Calculated properties

titanium niobium carbide (TiNb2C2) in R-3m | PBEsol | volume: 12.2 Å³ per atom